DFT results

face-centered cubic Ag (111), 12.0 Å thin film by GGA-PBE → avg. NN distance r_NN 2.924 Å, vertical distance between the film's topmost and bottommost nuclei 9.540 Å, min. internuclear distance 2.919 Å
TiCoNiAl in P4mm, (110) surface, 8.3 Å film by GGA-PBEsol → avg. NN distance r_NN 2.423 Å, vertical distance between the film's topmost and bottommost nuclei 6.407 Å, min. internuclear distance 2.297 Å
PdMgO₂ (10-10) in R-3m, #166, 4.4 Å thin film by GGA-PBEsol → avg. NN distance r_NN 1.997 Å, vertical distance between the film's topmost and bottommost nuclei 4.725 Å, min. internuclear distance 1.927 Å
wurtzite AlP (11-20) in P6₃mc, #186, 11.7 Å thin film by GGA-PBE → avg. NN distance r_NN 2.349 Å, vertical distance between the film's topmost and bottommost nuclei 10.04 Å, min. internuclear distance 2.309 Å
NbTaN₂ (11-20) in P-6m2, #187, 6.0 Å thin film by GGA-PBE → avg. NN distance r_NN 2.070 Å, vertical distance between the film's topmost and bottommost nuclei 4.405 Å, min. internuclear distance 2.004 Å
ZnCuNiTi (110) in P4mm, #99, 6.5 Å thin film by GGA-PBE → avg. NN distance r_NN 2.491 Å, vertical distance between the film's topmost and bottommost nuclei 4.403 Å, min. internuclear distance 2.385 Å
WNbO4 in Cmmm, (010) surface, 3.5 Å film by GGA-PBEsol → avg. NN distance r_NN 1.960 Å, vertical distance between the film's topmost and bottommost nuclei 2.650 Å, min. internuclear distance 1.915 Å
L12 Co₃Ta (111), 8.3 Å thin film by GGA-PBEsol → avg. NN distance r_NN 2.473 Å, vertical distance between the film's topmost and bottommost nuclei 6.093 Å, min. internuclear distance 2.469 Å
AlMoB MAB phase (001) in Cmcm, #63, 6.2 Å thin film by r²SCAN → avg. NN distance r_NN 2.157 Å, vertical distance between the film's topmost and bottommost nuclei 4.770 Å, min. internuclear distance 1.760 Å
Al₃As₂Sb (11-20) in P3m1, #156, 6.2 Å thin film by r²SCAN → avg. NN distance r_NN 2.476 Å, vertical distance between the film's topmost and bottommost nuclei 4.949 Å, min. internuclear distance 2.418 Å
InScY₂N₄ (010) in Cm, #8, 6.8 Å thin film by GGA-PBE → avg. NN distance r_NN 2.147 Å, vertical distance between the film's topmost and bottommost nuclei 5.282 Å, min. internuclear distance 2.052 Å
AlIn₂P₂As (11-20) in P3m1, #156, 10.4 Å thin film by GGA-PBE → avg. NN distance r_NN 2.477 Å, vertical distance between the film's topmost and bottommost nuclei 8.901 Å, min. internuclear distance 2.332 Å